YNi2In (space group P63/mmc) by MACE-MPA-0 (machine-learned potential) (remark: without LO-TO splitting) => top zone-centre optical mode 193 cm^-1
BeTi (space group Pm3̄m, #221), neutral point defect V_Ti, 64-atom simulation cell, Be-rich chemical potentials by LDA (remark: doubtful: it includes the strain energy of another functional's geometry) => E_form 2.61 eV
Ti₄O (space group Pmmm, #47), neutral point defect V_O (site 1 of 3), cell size N_atoms = 30 by HSE06 (remark: doubtful: the average over energy may be far from the value at the Fermi level itself, and can even change the other way) => N(E) within ~0.4 eV of EF 0.497 states/eV per atom
V5WRu4 (space group P4/mmm), (110) surface, 4.2 Å film by HSE06 => calculated band gap 0.00 eV
BaNiGe, (001) film, about 8 Å thick (on the ordered crystal's own axes) by HSE06 => N(E) within ~0.2 eV of EF 0.435 states/eV per atom
Ta₂Co (space group I4/mcm, #140) by LAK => N(E) within ~0.4 eV of EF 0.856 states/eV per atom
Ba8CaSe3Te6 (space group P31m) by MS1 => direction-averaged hole mass mh (harmonic mean) 0.495 m_0
K₂CdSbH (space group P2₁/m, #11), (100) slab, 21.2-Å-thick slab by r²SCAN => electron affinity 0.89 eV
ScMnGe (space group I4/mmm), (001) surface, 20.1 Å film by PBEsol+DMFT => long-time d-shell moment in the paramagnet (maximum over sites) 2.044 Bohr magnetons, largest unscreened (instantaneous) d-shell local moment 2.712 Bohr magnetons
corundum-type V2O3 (space group R-3c) by r²SCAN+D3(BJ)-ATM => magnetic moment 0.80 Bohr magnetons per atom
IrRh8 (space group I4/mmm) by r²SCAN+D3(BJ)+SOC (remark: doubtful: it includes the strain energy of another functional's geometry) => formation energy from the elements -0.01 eV per atom
MgCuAs (space group Pnma, #62), neutral point defect V_Mg (9-fold site), 48-atom simulation cell, with respect to the elemental phases by PBEsol (remark: doubtful) => E_form 1.06 eV
Ti₄WCo₃ (space group P4/mmm, #123) by BEEF-vdW (remark: doubtful: it includes the strain energy of another functional's geometry) => formation energy from the elements -0.26 eV per atom
SrCuNiP₂ (space group I4̄m2, #119), point defect Ag_Ni, 1-in-5 replacement by r²SCAN => energy of substitution 0.96 eV
Pt3Ag4 (space group R3), neutral N interstitial, 28-atom cell by r²SCAN+SOC => N(E) within ~0.4 eV of EF 0.476 states/eV per atom
Ga₂Al₂As₃Sb (space group Cmm2, #35), point defect Si_As (site 1 of 2), 1-in-12 replacement by WC (remark: doubtful: it includes the strain energy of another functional's geometry) => energy of substitution 1.46 eV
HfW2C2 (space group R-3m), neutral W-on-Hf antisite, 35-atom cell by r²SCAN => mean outward relaxation of the nearest neighbours around the defect -0.042 angstrom, maximum host-atom displacement Δr_max 0.042 angstrom
PtAuGa₂ (space group P3̄m1, #164) by r²SCAN => cell parameter a 3.912 angstrom, cell parameter along the c axis 5.397 angstrom
Al4Si2SeS (space group I-4) by PBEsol => static εr 13.5
CaC₄O₄ (space group I4₁/amd, #141) by HSE06 => calculated maximum bandgap in the neighbourhood of the Fermi energy 5.542 eV, calculated HOMO-LUMO gap 5.542 eV
SrCa₃Ge₂ (space group Pmc2₁, #26), (110) slab, 12.8-Å-thick slab by HSEsol+SOC => calculated band gap 0.52 eV
CuBS2 (space group I-42d), Al substituting for B, 1 in 10 by PET-OMAD-S (machine-learned potential) => energy of substitution -1.19 eV
TiMo₂VS₈ (space group P3m1, #156), point defect Sc_Mo (site 1 of 2), 1-in-6 replacement by rVV10 => energy of substitution -0.24 eV
MoPt₆Ni₅, (001) slab, ~11 Å thick ({110} of the parent tetragonal lattice), outermost Ni replaced by Fe by r²SCAN (remark: doubtful) => calculated band gap 0.00 eV